compound	system	theory	remark	result
SiO2/4H-SiC(11-20)	Si dangling bond (backed by three C) with added F (charge 0; 0.2 Å into the 4H-SiC from the interface; nearest its centre are F at 0.8 Å, Si at 0.8 Å and C at 2.2 Å) in a stack	PBEsol on HSE06 geometries	atoms' shifts narrowly missed their lab check; one small model of the interface	initial-state Si 2p binding-energy shift caused by the defect (one atom 0.8 Å from the defect's centre) 0.62 eV; initial-state C 1s binding-energy shift caused by the defect (mean over 2 atoms 2.2 Å from the defect's centre, the lower in value of 2 sorts there) 0.01 eV; initial-state C 1s binding-energy shift caused by the defect (one atom 2.2 Å from the defect's centre, the higher in value of 2 sorts there) 0.09 eV; initial-state O 1s binding-energy shift caused by the defect (one atom 2.4 Å from the defect's centre) -0.04 eV; initial-state Si 2p binding-energy shift caused by the defect (one atom 2.8 Å from the defect's centre) 0.02 eV; initial-state Si 2p binding-energy shift caused by the defect (mean over 2 atoms 3.0 Å from the defect's centre) 0.03 eV
HF attack on SiH3-Br with Si–Br cleavage in water	microsolvated by 3 extra waters, 1 mol/L etchant, direct reaction without forming an adduct, not the most favorable path found	PBE0-D3(BJ)/SMD//B3LYP-D4	this method missed its lab check	Gibbs energy barrier at 25 °C (largest rise from the reactants or any minimum reached first) 29.1 kJ/mol